Simulation summary

LaN₃O₆ [R3m, No. 160], Hf_La defect, 1 in 5
functional: MACE-MPA-0 (machine-learned potential)
remark: doubtful: it relaxed to a cell whose proportions differ from the given one's by over 8%
ΔE_sub: 2.46 eV

Ru₂Al₃ [I4/mmm, No. 139], Pb_Al defect (next to 9 Al and 5 Ru), 1 in 15
functional: LDA
remark: doubtful: it includes the strain energy of another functional's geometry
ΔE_sub: 3.08 eV

Ru2Cu3Al5 [P4/mmm], Zn substituting for Al (next to 6 Al and 8 Ru), 1 in 20
functional: PET-OMat-S (machine-learned potential)
ΔE_sub: 1.63 eV

Ga₄Al₃Sb₇ [Cm, No. 8], As_Sb defect (site 1 of 7), 1 in 21
functional: PBEsol
ΔE_sub: -0.50 eV

SnMgTiTe₄, Au_Sn defect in a sheet, 1 in 4
functional: PBE
ΔE_sub: 0.66 eV

LaNi₂Ge₂ [I4/mmm, No. 139], Fe_Ni defect, 1 in 10
functional: PBEsol
ΔE_sub: 0.63 eV

willemite-II Si₃N₄, Ga_Si defect, 1 in 12
functional: SCAN
remark: doubtful: it includes the strain energy of another functional's geometry
ΔE_sub: 3.34 eV

CaFe₂Si₄O₁₂ [C2, No. 5], F_O defect (site 5 of 6), 1 in 24
functional: PBEsol
remark: not the ground state
ΔE_sub: -0.46 eV

rock-salt PbTe [Fm-3m], Ag substituting for Pb, 1 in 16
functional: PBEsol
remark: doubtful
ΔE_sub: 1.33 eV

Hf2ZrSe3Te3 [P3m1], Sn substituting for Hf (site 2 of 2), 1 in 8
functional: r2SCAN
remark: doubtful: it includes the strain energy of another functional's geometry
ΔE_sub: 3.14 eV

CuAl₅ [Cmmm, No. 65], Au_Cu defect, 1 in 6
functional: PBEsol
ΔE_sub: -0.45 eV

alpha-AgGaO2 [R-3m], N substituting for O, 1 in 14
functional: SevenNet-0 (machine-learned potential)
ΔE_sub: 4.03 eV

ZrSiS [Cmme, No. 67], O_S defect, under +1.6% of biaxial strain in the (110) plane, 1 in 8
functional: PBEsol
ΔE_sub: -0.73 eV

Fe₇Co [Im3̄m, No. 229], Mn_Co defect, 1 in 4
functional: PET-OMat-S (machine-learned potential)
ΔE_sub: 0.45 eV

ZrTiTaN₃ [P3m1, No. 156], substitutional vanadium on the Ta site, 1 in 4
functional: vdW-DF-C09
remark: doubtful: it includes the strain energy of another functional's geometry
ΔE_sub: -0.10 eV

face-centered cubic Ru, Au_Ru defect, 1 in 27
functional: PBEsol
remark: doubtful: it includes the strain energy of another functional's geometry
ΔE_sub: 0.57 eV

BiCuSeO [P4/nmm, No. 129], Br_Se defect, 1 in 8
functional: PW91
remark: doubtful: it includes the strain energy of another functional's geometry
ΔE_sub: 0.07 eV

ordered Hf₀.₅Zr₀.₅O₂ [P2₁, No. 4], Y_Zr defect, 1 in 4
functional: PET-OMat-S (machine-learned potential)
ΔE_sub: 2.16 eV

Zr2AlC MAX phase [P63/mmc], B substituting for C, 1 in 8
functional: MACE-MPA-0 (machine-learned potential)
ΔE_sub: 0.95 eV

W2MoReS8 [Pmm2], Nb substituting for W (site 1 of 2), 1 in 4
functional: MACE-MPA-0 (machine-learned potential)
remark: doubtful: it includes the strain energy of another functional's geometry
ΔE_sub: -0.94 eV

C14 HfAl₂ [P6₃/mmc, No. 194], Ta_Hf defect, 1 in 12
functional: PBEsol
remark: doubtful: it includes the strain energy of another functional's geometry
ΔE_sub: 0.77 eV

Ta₂NbN₃ [R32, No. 155], substitutional vanadium on the Ta site, 1 in 8
functional: LDA
ΔE_sub: 0.29 eV

Ge7Si9 [P3m1], P substituting for Si (site 4 of 9), 1 in 27
functional: SevenNet-0 (machine-learned potential)
ΔE_sub: -0.21 eV

WMo₂ [C2/m, No. 12], Mn_Mo defect (next to 4 Mo and 4 W), 1 in 24
functional: PET-OMat-S (machine-learned potential)
ΔE_sub: 0.57 eV

In₂Ga₂AlSb₅ [R3m, No. 160], Ge_Al defect, 1 in 4
functional: PBE
ΔE_sub: 0.77 eV

ZrMo₂ [I4₁/amd, No. 141], Ti_Zr defect, under -0.8% of biaxial strain in the (001) plane, 1 in 8
functional: PET-MAD-S 1.6 (machine-learned potential)
ΔE_sub: 0.24 eV

ScZrCo₄ [F4̄3m, No. 216], Pd_Co defect, 1 in 16
functional: MACE-MPA-0 (machine-learned potential)
ΔE_sub: -0.27 eV

Cd₃ZnS₂Te₂ [Cmm2, No. 35], Ga_Zn defect, 1 in 4
functional: PBEsol
ΔE_sub: 0.90 eV

AlB2-type HfB2 [P6/mmm], O substituting for B, 1 in 16
functional: rSCAN
remark: doubtful: it includes the strain energy of another functional's geometry
ΔE_sub: 1.84 eV

BaCaNb₂O₆ [P4mm, No. 99], Na_Ca defect, 1 in 4
functional: PBEsol
remark: doubtful: it includes the strain energy of another functional's geometry
ΔE_sub: 0.84 eV

WIr3O8 [Immm], Al substituting for Ir (site 1 of 2), 1 in 6
functional: BLYP
ΔE_sub: -5.63 eV

Ga₂NP [P3m1, No. 156], C_P defect, 1 in 9
functional: PBEsol
ΔE_sub: 1.15 eV